crystal & space group & method & result \\
\hline
SnCuPd$_2$ & No. 225 & r²SCAN & stiffness coefficient c$_{11}$ 161 GPa; stiffness coefficient c$_{12}$ 158 GPa; stiffness coefficient c$_{44}$ 74.4 GPa \\
Ce$_4$CmO$_{10}$ & No. 139 & r²SCAN & shortest Cm–O bond length 2.34 Å; d$_{NN}$(Ce–O) 2.35 Å \\
Na$_2$PdCl$_4$ (sodium tetrachloropalladate) & No. 130 & r²SCAN & average volume of sodium atoms by Bader partitioning 9.5 Å3; average volume of palladium atoms by Bader partitioning 19.6 Å3; average volume of chlorine atoms by Bader partitioning 31.5 Å3 \\
CdI & No. 164 & r2SCAN+rVV10 & average volume of cadmium atoms by Bader partitioning 28.3 Å3; average volume of iodine atoms by Bader partitioning 45.7 Å3 \\